With DFT (r2SCAN), we obtain for MgMnRu4Ga2 (P4/mmm) (P4/mmm order with 67% unlike pairs) (remark: doubtful: it includes the strain energy of another functional's geometry) an energy relative to the P4/mmm order with 100% unlike pairs of 12.73 meV/atom.
Calculations on Sr<sub>4</sub>CuAuAs<sub>2</sub> (P4/mmm) (ordered P4/mmm structure with 33% unlike-atom pairs) with hybrid DFT (HSE06) (remark: doubtful: it includes the strain energy of another functional's geometry) yield an energy relative to the P4/mmm order with 100% unlike pairs of 114.5 meV/atom.
With SevenNet-l3i5 (machine-learned potential), we obtain for TiRh<sub>4</sub>Zn<sub>2</sub>Ge (P4/mmm) (ordered P4/mmm structure with 67% unlike-atom pairs) an energy relative to the P4/mmm order with 100% unlike pairs of 10.61 meV/atom.
Calculations on ordered VMn<sub>2</sub>Ge<sub>0.5</sub>Si<sub>0.5</sub> (P4/mmm) (ordered P4/mmm structure with 33% unlike-atom pairs) with MACE-MPA-0 (machine-learned potential) yield an energy relative to the P4/mmm order with 100% unlike pairs of 91.91 meV/atom.
Calculations on ScTiCu<sub>4</sub>In<sub>2</sub> (P4/mmm) (ordered P4/mmm structure with 33% unlike-atom pairs) with optPBE-vdW (remark: doubtful: it includes the strain energy of another functional's geometry) yield an energy relative to the P4/mmm order with 100% unlike pairs of 134.8 meV/atom.
With hybrid DFT (HSE06), we obtain for TiNi<sub>4</sub>Zn<sub>2</sub>Ge (P4/mmm) (ordered P4/mmm structure with 67% unlike-atom pairs) (remark: doubtful: it includes the strain energy of another functional's geometry) an energy relative to the P4/mmm order with 100% unlike pairs of -61.49 meV/atom.
With PET-MAD-S 1.6 (machine-learned potential), we obtain for Rh<sub>4</sub>CuZnGa<sub>2</sub> (P4/mmm) (ordered P4/mmm structure with 67% unlike-atom pairs) an energy relative to the P4/mmm order with 100% unlike pairs of 30.62 meV/atom.